Calculated properties

Ca2InAlS5 in Cmc21 | r2SCAN | hole mass (along c): 0.85 m_e | hole mass (along a): 2.4 m_e | hole mass (along b): 5.9 m_e
Cu1 Ir1 Mg1 Nb1 in F-43m | r2SCAN | hydrostatic bulk modulus: 176 GPa
HfZrCr4 in F222 | r2SCAN | volume: 16 Å³/atom
Au3InSn in P21/m | r2SCAN | electrons per atom (filled shells, Sn 5s): 1.7 | band centre from the Fermi level (filled shells, Sn 5s): -6.90 eV | electrons per atom (filled shells, Sn 5p): 2.5 | band centre from the Fermi level (filled shells, Sn 5p): -3.80 eV
Rh1 Ti2 in Cmcm | r2SCAN | shear modulus: 66.5 GPa | Young's modulus: 176 GPa | Poisson ratio: 0.33 | density: 7.21 g/cm³ | hydrostatic bulk modulus: 167 GPa | universal anisotropy index: 0.34; vs measured: Rh1 Ti2 (phase not stated): density 6.76 g/cm³
Cu6 Pd1 Pt3 in P21/m | r2SCAN | states at the Fermi level: 0.43 per eV per atom
NOClF4 in I4cm | r2SCAN+rVV10 | mean Bader charge (N): 1.02 e | mean Bader charge (Cl): 1.26 e | mean Bader charge (O): -0.31 e | mean Bader charge (F): -0.49 e
C15H19BBr2Fe in P-1, Mössbauer hyperfine parameters of 57Fe | r2SCAN+rVV10 | isomer shift against α-iron (Fe): 0.40 mm/s | quadrupole splitting (Fe): 1.75 mm/s | field gradient Vzz (Fe): 10.1 ×10²¹ V/m² | field gradient's asymmetry (Fe): 0.50
C14H18MgO6 in P21/c | r2SCAN+rVV10 | gap slope with pressure: -25.8 meV/GPa | theoretical gap slope with log volume: 0.28 eV | theoretical least direct gap slope with log volume: 0.04 eV | hydrostatic bulk modulus: 10.9 GPa
Cu2 Ge2 Sc1 in P4/nmm | r2SCAN | interband ε2 (0.5 eV): 33 | interband ε2 (0.75 eV): 31 | interband ε2 (1 eV): 29 | interband ε2 (1.25 eV): 31 | interband ε2 (1.5 eV): 31 | interband ε2 (2 eV): 28
monoclinic iron(III) niobate in P2/c | r2SCAN+U | net magnetic moment: 0.0 μB/atom
Ag1 Cr8 Mn3 S16 in R3m | HSE06 | theoretical gap of one spin: 2.67 eV
Ag2 Bi1 Ge1 Se4 in Pmn21 | r2SCAN+rVV10 | nearest neighbours (Ge–Se): 2.38 Å | nearest neighbours (Ag–Se): 2.60 Å | nearest neighbours (Bi–Se): 2.77 Å
Au1 Pd3 Zr8 in P4/mmm | r2SCAN | bulk modulus: 129 GPa
Co1 Ga4 Mg1 in Pmma | r2SCAN | bulk modulus: 92 GPa
CsScP2S7 in C2 | r2SCAN+rVV10 | quadrupole coupling size (Sc): 5.04 MHz | highest NQR line (Sc): 1.03 MHz | field gradient Vzz (P): 3.34 ×10²¹ V/m² | field gradient's asymmetry (P): 0.17